{"formula": "Yb-doped polar orthorhombic HfO₂ (Pca2₁) with Yb on 6.25% of cation sites and charge-compensating vacancies on 1.56% of O sites", "case": "zero pressure, single Hf₃₀Yb₂O₆₃ SQS realization, uniform (no nucleation or domain walls) switching through the tetragonal phase", "xc": "r2SCAN+rVV10", "remark": "this method missed its lab check; the tetragonal structure is distorted; real films switch at far lower fields", "intrinsic coercive field from max. dE/dP along the path, forward switching [MV/cm]": 17.0, "ideal coercive field from the steepest point of the switching energy profile, backward [MV/cm]": 13.4}
{"formula": "Fe-doped polar orthorhombic HfO₂ (Pca2₁) with Fe on 12.5% of cation sites and charge-compensating vacancies on 3.12% of O sites", "case": "zero stress, one Hf₂₈Fe₄O₆₂ SQS supercell, coherent switching, oxygen moving across the cation planes, Pbcm pathway", "xc": "r²SCAN", "remark": "the same calculation in r2SCAN+rVV10 missed its lab check; includes an atom's hop to another site; real films switch at far lower fields", "intrinsic coercive field from max. dE/dP along the path, forward switching [MV/cm]": 17.8, "ideal coercive field from the steepest point of the switching energy profile, backward [MV/cm]": 15.3}
{"formula": "polar Pca2₁ phase of ZrO₂ with 6.25 cat.% Ge", "case": "biaxially strained (-2%) (001) film, single Zr₃₀Ge₂O₆₄ SQS, coherent polarization reversal by exchange of the polar and nonpolar spacer layers", "xc": "r2SCAN+rVV10", "remark": "this method missed its lab check; real films switch at far lower fields", "intrinsic coercive field from max. dE/dP along the path, forward switching [MV/cm]": 6.8, "ideal coercive field from the steepest point of the switching energy profile, backward [MV/cm]": 6.8}
{"formula": "B-substituted wurtzite Al₀.₆₇Sc₀.₃₃N (16.7% cation-site substitution)", "case": "ε = -2% (biaxial), (0001) film, Al₂₄Sc₁₆B₈N₄₈ SQS supercell, collective wurtzite-to-wurtzite inversion via the layered-hexagonal geometry", "xc": "r2SCAN+rVV10", "remark": "this method missed its lab check; real films switch at far lower fields", "intrinsic coercive field from max. dE/dP along the path, forward switching [MV/cm]": 33.5, "ideal coercive field from the steepest point of the switching energy profile, backward [MV/cm]": 25.2}